Computed values

crystal, space group, functional, isotropic shear modulus μ (Hill approximation) [GPa], E_VRH [GPa], c11 [GPa], c12 [GPa], c13 [GPa], c33 [GPa]
SnPbSSe, R3m, PBE, 23.77, 59.87, 81.07, 24.65, 28.43, 53.60